Simulation summary

HI on Mo(110) at an initial Cp coverage of 2.3 nm⁻², slab area 1.75 × 10⁻¹⁴ cm² per cell | rev-vdW-DF2 (remark: this method missed its lab check on clean surfaces) | adsorption energy (negative if bound) -0.90 eV
orthorhombic (Pca2_1) ZrO2(001) ferroelectric capacitor with Ti-terminated TiC(111) electrodes at zero bias, 8 cation planes thick, rock-salt TiC strained to fit the film, abrupt single-domain model, polarization counted from cubic fluorite, at the interface that the polarization points toward | r2SCAN+rVV10 (remark: not checked against measurements; the film became distorted at an interface; the film reconstructed here) | distance from the film's outermost cations to the electrode's first plane 2.72 Å | buckling of the electrode's first plane 0.12 Å | Bader charge of the nearer half of the electrode 5.79 e/nm² | mean Bader charge of the film's outermost O -1.40 e | greatest height of the film's O beyond its outermost cations 1.57 Å
hydroxylated MgO(111), with 13.1 bridging OH per nm², band of the rock of CH3 bonded to N (the 2nd highest in wavenumber of 3 such; 3 modes per cell) at the reacting site after the step O-H* + Hf(NMe2)4 → O-Hf(NMe2)3* + HNMe2, 0.9 nm² cell | rev-vdW-DF2 (remark: not checked against measurements; the product may have lower forms) | infrared intensity (per cell, field normal to the surface) 6.2 km/mol
SiH2I2* → SiHI2* + H* over Si-terminated NbSi2(10-12) in the presence of 3.9 N(CH3)2 per nm², slab area 1.53 × 10⁻¹⁴ cm² per cell | optB88-vdW//rev-vdW-DF2 (remark: the same calculation in rev-vdW-DF2 missed its lab check on clean surfaces' barriers; the surface itself rearranges; the layer rearranges into a higher form than its reference, and a lower one may exist; any barrier to entering the layer is left out; only an estimate, as no saddle converged) | energy of the transition state relative to the gas-phase reactant 0.19 eV
hexagonal GaN, fluorine-germanium pair (F_N–Ge_Ga), most stable geometry for each charge state | DD-r2SCAN (remark: not checked against measurements) | relaxation volume (charge +1, Fermi level at the valence band top) 5.5 Å³ | relaxation volume (charge +1, Fermi level at the conduction band bottom) 11.5 Å³ | slope of the formation energy with tensile biaxial strain in the (001) plane (charge +1, Fermi level at the valence band top) -165 meV/% | slope of the formation energy with tensile strain under uniaxial stress along [100] (charge +1, Fermi level at the valence band top, minimum over orientations) -78 meV/% | slope of the formation energy with tensile strain under uniaxial stress along [100] (charge +1, Fermi level at the valence band top, maximum over orientations) -11 meV/%
Ge(100)-(2×1), with one H on each dimer atom, etch step (*Ge)2Ge(OH)2 + H2O(g) + NH3(g) → (*Ge)Ge(OH)3 + *GeH + NH3(g) (H2O breaking the Ge-Ge back bond, with NH3 as the proton's relay; once the site has reacted with 1 H2O), 1.28 nm² cell | r2SCAN+rVV10 (remark: this method missed its lab check on barriers; a barrierless path may exist; a higher saddle may lie on the way; the saddle covers only a later part of the step; the saddle covers only part of the step) | reverse barrier (from the adsorbed products) 0.86 eV
gaseous SeMePh⁻, doublet, in loosely held pieces, anion of: methyl(phenyl)selenium | ωB97X-D3(BJ) (remark: the ion is at best metastable) | zero-point energy 3.312 eV
Ge4SeS3 in P-1, vanadium (V, which isn't a vacancy) on Ge's site, an ordered alloy, on the 2i site with 3 S neighbours at a mean 2.44 Å | r2SCAN+rVV10 | distance from the V atom to its nearest neighbour, S (charge +1) 2.37 Å | displacement of the V atom from the lattice site (charge +1) 0.68 Å | distance from the V atom to its nearest neighbour, S (charge 0) 2.47 Å | displacement of the V atom from the lattice site (charge 0) 0.74 Å
the aqueous cleavage of the Si-O bond of Si(OSiH3)(OH)F-OSiH3 (a cluster model of SiO2) by OH⁻ with N(CH3)4⁺, 3 further explicit waters, etchant at 1 mol/L, its parts already together, associative path | ωB97M-V/SMD//B3LYP-D4 (remark: this method missed its lab check) | Gibbs energy of the reactant complex relative to the separated reactants (25 °C) -36.4 kJ/mol | Gibbs energy of the first transition state relative to the separated reactants (Si-O forms and 2 H transfers, 25 °C) 22.5 kJ/mol | Gibbs energy of the intermediate relative to the separated reactants (adduct, 25 °C) -32.1 kJ/mol | Gibbs energy of the second transition state relative to the separated reactants (Si-O breaks, 25 °C) 0.8 kJ/mol | Gibbs energy of the product complex relative to the separated reactants (25 °C) -31.7 kJ/mol
SiH4 adsorbed on Si-terminated MnP-type RhSi(011) (axes b < a < c) precovered with 4.4 PF3 per nm², 1.58 nm² cell | rev-vdW-DF2 (remark: an adsorbed state may be short-lived; it may split as it lands) | longest Si-H bond length within the adsorbate 1.50 Å
Si0.5Ge0.5(100)-(2×1) with one F per dimer atom, etch step F2(g) → F (on a further Ge) + F (on its neighbour Si and the site's own Ge), with the surface's Si-Ge (the named bond) parted (the first reaction of F2 near the Ge-Si back bond of (*Si)2(*SiF)GeF), near the site: one Si atom starts bonded to Si at 2.35, Ge at 2.39, Ge at 2.40, Ge at 2.40 Å, 1.22 nm² cell | transition-state theory on rev-vdW-DF2//r2SCAN+rVV10 (remark: r2SCAN+rVV10 missed its lab check on barriers; another bond may react more easily; one random arrangement of the alloy) | log10 of the rate of crossing the barrier in s⁻¹ (from the gas at 1 Torr, per free site, 250 °C) 4.4 | log10 of the rate of crossing the barrier in s⁻¹ (from the gas at 1 Torr, per free site, 600 °C) 4.0
K/Ta co-doped perovskite BaTiO3 (4 K_Ba + 4 Ta_Ti per 8 f.u.), 1 SQS, stress = 0, SG Cc, pseudocubic a ≤ b ≤ c | r2SCAN+rVV10 (remark: not checked against measurements; includes local shifts around the defects) | mean polar displacement of Ti along a 0.035 Å | mean polar displacement of Ti along b 0.117 Å | mean polar displacement of Ti along c 0.117 Å
bare Rh(111), ordered monolayer of the phosphonic acid C10H6F17O3P (R-PO(OH)2 → RPO3H* + ½ H2, R = 1H,1H,2H,2H-perfluorodecyl), 2.3 molecules per nm², 1 per cell | optB88-vdW on rev-vdW-DF2 geometries (remark: not checked against measurements) | reaction energy per molecule (from the uncoated surface and the gas, negative if favourable) -2.24 eV
reaction Ru(cymene)(tmm)* → Ru(tmm)* + cymene* on Ru(0001) precovered with 10.1 H per nm², 1.59 nm² cell, cymene: p-cymene, tmm: trimethylenemethane | optB88-vdW//rev-vdW-DF2 (remark: the same calculation in rev-vdW-DF2 missed its lab check on clean surfaces' barriers; the search may have missed a lower arrangement of the layer; DFT didn't follow the whole path; the clean surface's value is doubtful) | energy of the transition state less that on the clean surface, both relative to the gas 0.58 eV
amorphous Al2O3 with a surface OH density of 7.2 nm⁻², band of the symmetric Al-O stretch of OH bonded to two Al (one mode per cell), computational cell 1.1 nm² in area | DFT-PBEsol (remark: one small patch, and a learned potential made the glass) | mean length of the stretching bonds 1.846 Å
surface step SiF2N(CH3)2* → N(CH3)2* + SiF2* on molybdenum/silicon-terminated tetragonal MoSi2(110) | rev-vdW-DF2 (remark: this method missed its lab check) | activation barrier from the adsorbed reactant 0.94 eV
acetylacetone (enol) adsorbed on AlN(10-10), with one OH on each top Al and one H on each top N, molecularly adsorbed at 1.08 per nm² | r2SCAN+rVV10 (remark: the surface is metastable, as it has a lower form) | shortest hydrogen bond (O-H···O, from the surface's H to the acceptor) 1.84 Å | largest change in O-H bond length on adsorption -0.018 Å
amorphous In-Ga-Zn-O (In:Ga:Zn = 5:1:6), O atom (neighbours Zn at 1.90 Å (which has 4 O), In at 2.13 Å (6 O), In at 2.17 Å (6 O), In at 2.40 Å (6 O)), non-defective cell, melt-quench realization 7 | HSE06 ΔSCF on r2SCAN geometries (remark: not checked against measurements; a learned potential made the glass) | core-level O 1s binding-energy shift (relative to its element's mean in the defect-free film) -0.19 eV
amorphous In2O3, O atom (bonded to 4 In; to 3 In without the defect; 3.31 Å from the defect) at interstitial H (charge -1; as a hydroxyl; nearest metals In at 2.3 Å, In at 2.6 Å, In at 2.7 Å, In at 2.9 Å and In at 3.0 Å) | HSE06 on r2SCAN geometries (remark: such values missed their lab check; a learned potential made the glass; metals trap two of the electrons, and in HSE06 such forms are almost never as stable as charge +1; includes a lasting rearrangement of the glass; the sign means little, as η is near 1) | quadrupole coupling C_Q of ¹⁷O 3.01 MHz
silicon–silicon bond cleavage of SiH3–SiH3 by water in aqueous solution, modelling silicon, model with 2 extra explicit waters, reacting directly in pure water without forming an adduct | B3LYP-D4/C-PCM (remark: this method missed its lab check) | Gibbs energy rise at 25 °C (between the two points that set ωB97M-V's barrier) 161.5 kJ/mol
parallel bilayer of CdI2-type PbCl2 in AbC CaB stacking, sites labeled bottom to top, uppercase for anions and lowercase for cations | HSE06-D3(BJ) on r2SCAN+rVV10 geometries (remark: not checked against measurements; sensitive to the layer spacing, which this method didn't relax) | energy relative to AbC AbC stacking 105.00 meV per unit cell
a shorted capacitor of wurtzite Al0.67Sc0.33N (0001) between Mo(110) electrodes, 8 cation planes thick, ordered alloy with zigzag chains of the rarer cation, bcc Mo strained to fit the film, abrupt single-domain model, with Ta in place of the metal of the electrode's first plane at its top interface, at the bottom electrode | TASK on r2SCAN+rVV10 geometries (remark: the same calculation in r2SCAN+rVV10 missed its lab check; includes any change in the interface's bonding) | change in the electron barrier on polarization switching (pointing away from the electrode minus toward it) -0.44 eV
monoclinic InGaZnO4 in P2/m, antimony substituting for gallium (Sb_Ga), host with row-type Ga–Zn order, defect in charge state q = 0 | DFT (r2SCAN) (remark: such values missed their lab check) | initial-state O 1s binding-energy shift from the perfect crystal (mean over 2 atoms 4.1 Å from the defect's centre, the lower in value of 2 sorts there) -0.43 eV | initial-state O 1s binding-energy shift from the perfect crystal (one atom 4.1 Å from the defect's centre, the higher in value of 2 sorts there) 0.22 eV
interstitial In near the interface of amorphous Al2O3 on amorphous InGaZn4O7, 1.6 Å into the amorphous InGaZn4O7 from interface 2, bonded to 5 O at charge +3, bonded to 4 O + 1 Zn at charge +1 | hybrid DFT (HSE06) (remark: one site in one model; one charge is only metastable; the glass itself may hold the carrier; includes a wider rearrangement of the stack; the defect moves or rebonds away from this site; not converged with the cell's size; its depth differs with its charge; this method missed its lab check; includes rebonding) | mass-weighted displacement ΔQ between the charge states (+3/+1) 64.0 amu^½ Å